orthorhombic ZnAlPS [Pca2_1] was studied in r²SCAN, where its energy of formation equals -0.87 eV per atom. Within r²SCAN, orthorhombic Sr7Sn3O2 [Cmmm] is found to have an energy of formation of -1.45 eV per atom. Within r²SCAN, orthorhombic LaRh2Al3 [Cmcm] is found to have an energy of formation of -0.92 eV per atom. Within r²SCAN, cubic TmAl2 [Fd-3m] is found to have an energy of formation of -0.57 eV per atom. Within r²SCAN, orthorhombic AgSbSe [Pnma] is found to have an energy of formation of -0.13 eV per atom. As measured, La2Mo3O12 (C2/c) has a formation enthalpy of -4324 kJ/mol, or -2.636 eV/atom (monoclinic). Within r²SCAN, monoclinic lanthanum(III) molybdate [C2/c] is found to have an energy of formation of -2.74 eV per atom. Within r²SCAN, SrZn2As2 [Pnma] is found to have an energy of formation of -0.79 eV per atom. Within r²SCAN, rhombohedral Y16Zr15TiO56 [R-3m] is found to have an energy of formation of -3.78 eV per atom. Within r2SCAN+rVV10, monoclinic ThCCl [C2/m] is found to have an energy of formation of -1.49 eV per atom. K2SnTe3 [P-1] was studied in r2SCAN+rVV10, where its energy of formation equals -0.80 eV per atom. monoclinic Ag16Zn8CrSn7Te8S24 [Cm] was studied in r2SCAN+rVV10, where its energy of formation equals -0.39 eV per atom. Within r2SCAN+U, triclinic ScWO4 [P-1] is found to have an energy of formation of -2.90 eV per atom. CaCu3Sn4O12 [Im-3] was studied in HSE06, where its energy of formation equals -1.53 eV per atom. monoclinic CdZn2Te3 [Cc] was studied in HSEsol, where its energy of formation equals -0.56 eV per atom. trigonal CdTiTeO6 [P312] was studied in HSE06, where its energy of formation equals -1.77 eV per atom. Within r2SCAN+U, triclinic Sr7Cu16GaO24 [P1] is found to have an energy of formation of -1.50 eV per atom. Within r2SCAN+U, cubic TiV2O7 [Pa-3] is found to have an energy of formation of -2.61 eV per atom. rhombohedral NaPb2BiO6 [R3] was studied in HSE06, where its energy of formation equals -0.98 eV per atom. Within r²SCAN, orthorhombic Fe5Pt6Ga [Immm] is found to have an energy of formation of -0.40 eV per atom. monoclinic Bi5Se5S2 [C2/m] was studied in r²SCAN, where its energy of formation equals -0.35 eV per atom. Within r²SCAN, tetragonal Rh5Pt4 [I4/mmm] is found to have an energy of formation of -0.02 eV per atom. Within r2SCAN+rVV10, rhombohedral Ti2V2C3 [R-3m] is found to have an energy of formation of -0.83 eV per atom. Within HSE06+D3, monoclinic In3AsSe6 [Cm] is found to have an energy of formation of -0.50 eV per atom. Within r²SCAN, cubic Mo3Ir [Pm-3n] is found to have an energy of formation of -0.10 eV per atom. monoclinic FeAl7W8O32 [Cm] was studied in r2SCAN+U, where its energy of formation equals -2.58 eV per atom. Within r2SCAN+rVV10, Li4MgSb2 [R3m] is found to have an energy of formation of -0.71 eV per atom. Sr3Al8 [Immm] was studied in r²SCAN, where its energy of formation equals -0.26 eV per atom. monoclinic FeGe8As7Te20 [Cm] (spin-paired calculation) was studied in r2SCAN+rVV10, where its energy of formation equals 0.01 eV per atom. monoclinic La2MgNiO6 [C2/m] was studied in r2SCAN+U, where its energy of formation equals -2.83 eV per atom. rhombohedral SrSn3 [R-3m] was studied in PBEsol, where its energy of formation equals -0.45 eV per atom. Within r²SCAN, tetragonal AgIn3P2Te2 [P-4m2] is found to have an energy of formation of -0.35 eV per atom. Within r2SCAN+rVV10, RbGaTe2 [I4/mcm] is found to have an energy of formation of -0.85 eV per atom.